We ran one-shot HSE06 on r2SCAN+rVV10 orbitals and geometries on a polar o-phase (Pca21) HfO₂ (111) film with 5 layers of metal ions and vacuum on both sides (polar axis c, at +1.5% biaxial strain, with 1 × (OH⁻ added on the positive face and H⁺ added on the negative face) per 46 Å² cell) (remark: not checked against measurements; sensitive to the arrangement of H; the k-mesh can miss a band edge) and found that its ionisation energy (polarization's positive face) is 7.54 eV, its ionisation energy (polarization's negative face) is 6.92 eV, its electron affinity (polarization's positive face) is 1.80 eV, its electron affinity (polarization's negative face) is 1.18 eV and its computed band gap (counting any surface states) is 5.74 eV.
We ran one-shot HSE06 on r2SCAN+rVV10 orbitals and geometries on an unsupported 5-cation-layer ZrO₂ (011) slab cleaved from the antipolar Pbca phase (indexed on a 10.1 × 5.3 × 5.1 Å cell, bare) (remark: not checked against measurements; the k-mesh can miss a band edge) and found that its ionisation energy (mean of both faces) is 7.14 eV, its electron affinity (mean of both faces) is 1.91 eV and its computed band gap (counting any surface states) is 5.24 eV.
We ran r2SCAN+rVV10 on an m-Hf₀.₅Zr₀.₅O₂ (-111) slab in vacuum (P21/c, 10 cation layers) (Hf and Zr in alternate planes, bare) (remark: not checked against measurements; the k-mesh can miss a band edge) and found that its ionisation energy (face with the higher vacuum level) is 6.84 eV, its ionisation energy (face with the lower vacuum level) is 6.79 eV, its electron affinity (face with the higher vacuum level) is 2.96 eV, its electron affinity (face with the lower vacuum level) is 2.91 eV and its computed band gap (counting any surface states) is 3.88 eV.